We ran DD-RSH-CAM on the P_O defect in alpha-TeO2 (P4_12_12, no. 92) (remark: this charge state isn't settled) and found that its P–O nearest-neighbour bond length for charge 0 is 1.50 Å and its Δr(P) from the lattice site, q = 0 is 1.79 Å.